Simulation summary

formula  system  functional  remark  result
a-Al2O3 (7.2 OH/nm²)  surface Al atom (bonded to 5 O, and to I of the adsorbate; 2.0 Å below the adsorbate-free surface's top heavy atom) beside intact adsorbed HfI4, areal coverage of 0.90 per square nanometer  r²SCAN ΔSCF on r²SCAN+rVV10 geometries  its lab check passed, but had no case like this; one small patch, and a learned potential made the glass; the surface is metastable, as it has a lower form; its calibration, in a metal, may not carry over; a bond of the surface opens  Al 2p3/2 BE (vs. E_vac of the adsorbate-free surface, one-point calibration to experiment) 79.59 eV
pristine Al(111)  surface Al atom (bonded to 6 Al, and to C of the adsorbate; 0.3 Å above the adsorbate-free surface's top heavy atom) beside intact adsorbed acetylacetone (enol), areal coverage of 0.91 per square nanometer  r²SCAN ΔSCF on r²SCAN+rVV10 geometries  its lab check passed, but had no case like this  BE(Al 2p3/2) relative to the Fermi edge with single-line experimental calibration 72.59 eV; ΔBE(Al 2p3/2) vs. the substrate peak -0.06 eV; initial-state Al 2p3/2 chemical shift referenced to the substrate signal -0.11 eV; final-state relaxation term in BE(Al 2p3/2) − BE(substrate Al 2p3/2) 0.05 eV
bare NiAl(110)  surface Al atom (bonded to 6 Ni and 2 Al, and to F of the adsorbate; 0.3 Å above the adsorbate-free surface's top heavy atom) beside adsorbed atomic F, coverage 1.08 per nm²  r²SCAN ΔSCF on r²SCAN+rVV10 geometries  its lab check passed, but had no case like this; its calibration, in a metal, may not carry over  BE(Al 2p3/2) relative to the Fermi edge with single-line experimental calibration 72.59 eV
bare AlN (10-10) substrate  surface Al atom (bonded to 3 N, and to Cl of the adsorbate; 0.1 Å above the adsorbate-free surface's top heavy atom) beside reacted SiCl4 (split into Cl3Si (on Al and N) and Cl (on Al)), areal coverage of 1.08 per square nanometer  r²SCAN ΔSCF on r²SCAN+rVV10 geometries  its lab check passed, but had no case like this; its calibration, in a metal, may not carry over; other products may be lower  Al 2p3/2 BE (vs. E_vac of the adsorbate-free surface, one-point calibration to experiment) 78.73 eV